Calculated properties

compound	symmetry	method	density of electronic states g(E) within roughly 0.4 eV on either side of the Fermi level [states/eV per atom]
ZrMn4Al8	I4/mmm	r²SCAN	0.533